DFT results

We ran BEEF-vdW on an Ag dopant on a Zr site in zircon-type ZrSiO₄ (sublattice concentration 1/6) (remark: doubtful: it includes the strain energy of another functional's geometry) and found that its substitution energy is 14.0 eV.
We ran DFT (r2SCAN) on a Ga dopant on a Zn site (site 2 of 2) in triclinic ordered Cd₀.₂₅Hg₀.₂₅Zn₀.₅Se (P1, triclinic) (sublattice concentration 1/8) and found that its substitution energy is 1.2 eV.
When a Mg dopant on a Zn site (site 2 of 2) in rhombohedral ordered Cd₀.₂₅Hg₀.₂₅Zn₀.₅Te (R3m, rhombohedral) (sublattice concentration 1/8) is calculated with DFT (PBEsol), the substitution energy is -0.8 eV.
When a Zr dopant on a Sc site (site 2 of 3) in tetragonal RhRu₄Sc₅ (P4/mmm, tetragonal) (sublattice concentration 1/20) is calculated with SevenNet-0 (machine-learned potential), the substitution energy is -0.3 eV.